tetragonal MgPd$_2$Al$_9$ in No. 141 / r2SCAN / interband part of Im ε(ω) at a photon energy of 3 eV: 15 / interband part of Im ε(ω) at a photon energy of 5 eV: 4.9
rhombohedral Na$_2$ScGaBr$_6$ in No. 146 / r²SCAN+rVV10 shifted to the HSE06 gap / ordinary refractive index at 589 nm: 2.02 / refractive index for 589 nm light polarised parallel to the c-axis: 2.03
MoCrB3 in Cmcm / r2SCAN / 4d orbital population per Mo atom (occupied states): 5.1 / occupied Mo 4d band centre relative to E$_F$: -4.48 eV / 3d orbital population per Cr atom (occupied states): 5.1 / occupied Cr 3d band centre relative to E$_F$: -2.62 eV / 2p orbital population per B atom (occupied states): 2.5 / occupied B 2p band centre relative to E$_F$: -6.07 eV
orthorhombic TiNb$_6$Rh in No. 65 / r2SCAN / width of the hyperbolic region: 0.00 eV / mean imaginary part of the interband dielectric function from 800 to 2500 nm: 68
monoclinic CsMgGaBr$_4$ in No. 11 / r²SCAN+rVV10 / enthalpy of formation: -1.45 eV/atom
Ba2CdBr6 in P21/c / r²SCAN+rVV10 / principal EFG component V$_{zz}$ at the Ba site: 3.56 ×10²¹ V/m² / barium electric field gradient (EFG) asymmetry parameter: 0.94 / Ba quadrupolar coupling magnitude: 20.3 MHz / highest-frequency Ba NQR line: 11.6 MHz / principal EFG component V$_{zz}$ at the Cd site: 4.78 ×10²¹ V/m² / cadmium electric field gradient (EFG) asymmetry parameter: 1
AcCrRuO6 in C2 / r²SCAN+U shifted to the HSE06 gap / calculated excess of the optical onset over the energy gap: 0.21 eV / direct absorption onset at α = 10 μm⁻¹: 2.34 eV / direct absorption coefficient at 589 nm: 0.00 per μm / ideal solar conversion efficiency of a 0.5 micron thick PV cell without phonon-assisted absorption: 14.5 %
orthorhombic Sc$_6$CuAu$_5$ in No. 65 / r2SCAN / C$_{44}$: 45.3 GPa / C$_{55}$: 56.1 GPa / C$_{66}$: 30.6 GPa
perovskite CeScO$_3$ / r²SCAN+U / 2p orbital population per O atom (occupied states): 4.9 / O 2p-band center vs. VBM (occupied states): -4.13 eV
HfAu3 in I4/mmm / r2SCAN / spectral reflectance R(λ) at 450 nm: 39 % / spectral reflectance R(λ) at 550 nm: 48 % / spectral reflectance R(λ) at 633 nm: 56 % / spectral reflectance R(λ) at 650 nm: 56 %
monoclinic MgMnV$_2$O$_6$ in No. 15 / r²SCAN+U / effective mass of holes at 9° to the bc-plane normal: 2.3 m₀ / hole effective mass at 9° from the c axis: 2.6 m₀ / effective mass of holes in the b direction: 3.2 m₀
triclinic ordered MgIn$_{1.75}$Ga$_{0.25}$ in No. 2 / r2SCAN / enthalpy of formation: -0.07 eV/atom